Calculated properties

[r²SCAN+rVV10] H-terminated Ge(110) (one H per surface Ge atom), etch step (*Ge)(*GeH)2GeH + HF(g) + H2O(g) → (*GeH)2GeHF + *GeH + H2O(g) (HF breaking the Ge-Ge back bond, with H2O as the proton's relay), in-plane cell area of 1.36 nm²: bond length d_Ge–F in the product for the bond formed in the reaction = 1.77 Å, bond length d_Ge–H in the product for the bond formed in the reaction = 1.54 Å